Calculated properties

## the reaction BHN(CH3)2* → BN(CH3)2* + H* on Mo(321)
rev-vdW-DF2 results
remark: not checked against measurements
surface reaction energy ΔE, each adsorbate in its own cell: -0.38 eV

## aluminum arsenide (F$\bar{4}$3m), perfect 0° (screw) dislocation, Burgers vector 1/2⟨110⟩, line along ⟨110⟩, core structure: glide set, reconstructed with a double period, dipole array with cores 20 Å apart
dielectric-dependent r2SCAN hybrid on r2SCAN geometries results
remark: the same calculation in r2SCAN missed its lab check
excess core energy per unit length over the most stable r2SCAN core structure: 0.033 eV/Å

## intermediate in the aqueous cleavage of the Si-O bond of Si(CH=CH2)(OH)2-OSiH3 (a cluster model of a low-k film or a silane's monolayer) by acid hydrolysis with H3O⁺, 3 further explicit waters, etchant at 1 mol/L, associative path; at this point: adduct
B3LYP-D4/C-PCM results
Si(central)–O(leaving) bond length: 1.871 Å

## α-Al2O3 (R-3c), C on Al's site, charge +2, spin 1/2, about C1 symmetry
DD-PBE0 on HSE06 geometries results
net spin magnetization summed over all Al sites: -0.02 electrons
net spin magnetization summed over all C sites: 0.00 electrons
net spin magnetization summed over all O sites: 1.02 electrons

## a-InGaZnO (In:Ga:Zn = 5:1:6), O atom (bonded to 2 In and 2 Zn at 1.96 to 2.12 Å), pristine structure from quench run 3
HSE06 on r2SCAN geometries results
remark: such values missed their lab check; a learned potential made the glass
¹⁷O quadrupolar coupling constant C_Q: 3.46 MHz

## amorphous InGaZnO4, O atom (bonded to 1 In, 1 Ga and 2 Zn; 3.32 Å from the defect) at an O vacancy holding one H (charge -1; as H on metal; the missing O was bonded to 3 In and 1 Zn; nearest metals Zn at 1.6 Å, In at 1.9 Å, In at 2.4 Å, In at 2.4 Å and Ga at 3.5 Å)
r²SCAN results
remark: not checked against measurements; a learned potential made the glass; metals trap two of the electrons, and in HSE06 such forms are almost never as stable as charge +1; without the cell's charged background, about 0.2 eV higher per unit of positive charge; with the core hole its sign may differ
initial-state ΔBE(O 1s) vs. the O mean in the defect-free film: 0.79 eV
initial-state O 1s core-level shift (CLS) from the same atom's binding energy in the pristine structure: 0.12 eV

## amorphous In-Zn-O with In:Zn = 5:1, nearest metal to an H on metal at an O vacancy holding one H (charge +1)
HSE06 ΔSCF on r2SCAN geometries results
remark: not checked against measurements; a learned potential made the glass
site-to-site variation (1σ) in the In 3d core-level shift across the 4 sites where the atom in question is In: 0.34 eV

## Ru$_{2}$Si (Pnma), free-standing wire, 0.43 nm across and running along [100],, 6 atoms per unit cell, composition Ru$_{4}$Si$_{2}$
RPBE on rescaled r2SCAN geometries results
remark: this method missed its lab check on elements' work functions
electron work function: 4.32 eV

## an isolated pair of neutral S and Sc atoms, lowest electronic state found, relative to the separate atoms
scalar-relativistic CCSD(T) results
remark: not checked against measurements
interaction potential at an internuclear distance of 0.45 Å: 1018.8 eV
interaction potential at an internuclear distance of 0.5 Å: 766.2 eV
interaction potential at an internuclear distance of 0.6 Å: 464.5 eV
interaction potential at an internuclear distance of 0.7 Å: 301.6 eV
interaction potential at an internuclear distance of 0.8 Å: 194.4 eV
interaction potential at an internuclear distance of 0.9 Å: 121.4 eV

## gas-phase formation of Ti(SiH$_{3}$)(CH$_{3}$)Cl$_{2}$ and SiH$_{3}$Cl from Ti(CH$_{3}$)Cl$_{3}$ and Si$_{2}$H$_{6}$ by silylation
transition-state theory with Eckart tunneling on PBE0-D3(BJ)//ωB97X-D3(BJ) results
remark: not checked against measurements
log10 of the bimolecular rate constant in cm³/(molecule·s) at 100 °C (high-pressure limit): -37.8
log10 of the bimolecular rate constant in cm³/(molecule·s) at 200 °C (high-pressure limit): -33.0
log10 of the bimolecular rate constant in cm³/(molecule·s) at 300 °C (high-pressure limit): -29.8
log10 of the bimolecular rate constant in cm³/(molecule·s) at 400 °C (high-pressure limit): -27.6

## amorphous Si3N4 with 4.3 NH2 and 4.3 NH per nm², reaction RuO4 → RuO4* (in which the surface's Si-N bond parts) at a full inhibitor layer of pivalic acid (bound by tBuCOOH + NH2* → C5H9O2* + NH3; 3.4 per nm²), 1.16 nm² cell, gas at 10 Pa
transition-state theory on optB88-vdW//r2SCAN+rVV10 results
remark: not checked against measurements; a structure isn't fully relaxed; from a constrained structure, not a true saddle; its edge-sharing tetrahedra may be unusually reactive; its electronic state is in doubt; one patch of a glass that a learned potential made; other bonds change too; the slab has a lower form; with estimated vibrations
log10 of the rate constant from the adsorbed state in s⁻¹ at 250 °C: -28.6

## monoclinic HfO$_{2}$(001) slab supported on non-crystalline SiO$_{2}$, O atom (bonded to 1 Si at 1.67 Å and 2 Hf at 2.12 to 2.32 Å; 3.0 Å from the defect's centre; 0.5 Å into the monoclinic HfO2 from the interface) at an O vacancy (charge 0; 1.8 Å into the monoclinic HfO2 from the interface) in a stack
r2SCAN ΔSCF on HSE06 geometries results
remark: atoms' shifts narrowly missed their lab check; one small model of the interface
O 1s core-level shift relative to the same atom in the defect-free structure: -0.05 eV